Computed values

At the r²SCAN-L level, KF2 (potassium fluoride) in R-3m, no. 166 shows a calculated smallest direct gap of 1.501 eV.
At the LDA (VWN) level, intermetallic VCo3Al2 in P4/mmm, no. 123 (uniaxially strained by +1.2% along [001]) shows a density of states within about 0.2 eV of the Fermi level of 1.083 states/eV per atom, a spin polarisation near the Fermi level of 11.86 % and a largest spin moment on one atom of 0.428 μB.